DFT results

- (001)-oriented polar orthorhombic Hf$_{0.5}$Zr$_{0.5}$O$_2$ (space group Pca2_1) between short-circuited (110)-oriented tungsten electrodes, 8 cation planes thick, ordered alloy, bcc W strained to fit the film, abrupt single-domain model, polarization counted from cubic fluorite, with 1 O added for each outermost cation at its top interface, at the bottom electrode: PBEsol with a finer k-mesh on r2SCAN+rVV10 geometries (remark: the same calculation in r2SCAN+rVV10 missed its lab check; includes any change in the interface's bonding) n-type Schottky barrier for P away from the electrode relative to P toward it -0.36 eV
- Hf$_{0.5}$Zr$_{0.5}$O$_2$ + 12.5 at.% Sm (cation basis), orthorhombic Pbca, antipolar, with 3.12% of O sites empty to balance the dopant charge, cell and ions relaxed to zero stress, single Hf$_{14}$Zr$_{14}$Sm$_4$O$_{62}$ SQS cell: r2SCAN+rVV10 effective CN of O 3.3, mean bond length at O sites 2.147 angstrom
- amorphous SiO$_2$ surface with a Si-CH$_3$ density of 4.1 nm⁻², aniline adsorbed, 1.45 nm² supercell: transition-state theory on r2SCAN+rVV10 (remark: not checked against measurements; one patch of a glass that a learned potential made; the slab may have a lower form) Arrhenius activation energy E$_a$,des for desorption of the intact molecule, T = 250 °C 0.72 eV, log10(ν$_{des}$ / s⁻¹) for desorption of the intact molecule at 250 °C 16.9, 150 °C rate constant for desorption as the intact molecule, as log10(k/s⁻¹) 8.3, 250 °C rate constant for desorption as the intact molecule, as log10(k/s⁻¹) 10.0, 350 °C rate constant for desorption as the intact molecule, as log10(k/s⁻¹) 11.1, 450 °C rate constant for desorption as the intact molecule, as log10(k/s⁻¹) 11.8
- monoclinic gallium oxide, interstitial H atom: DFT-r2SCAN d$_{NN}$(H–O) at q = +1 1.10 angstrom